First-principles data

Ta3Co4Al (P4/mmm) by DFT-PBEsol -> near-Fermi-level density of states (DOS, window half-width ≈ 0.2 eV) 0.677 states/eV per atom
tantalum (Ta) (No. 166) by DFT-PBEsol -> near-Fermi-level density of states (DOS, window half-width ≈ 0.2 eV) 1.317 states/eV per atom, average band velocity magnitude at E_F 3.968 10⁵ m/s
Ti₃Ru₄Ge₄ (No. 71) by EV93 -> near-Fermi-level density of states (DOS, window half-width ≈ 0.4 eV) 0.803 states/eV per atom
Ba₂Sc₃GaO₈ (No. 143), in the Ba₂Al₃GaO₈ lattice by DFT-PBEsol -> theoretical E_g^dir 3.720 eV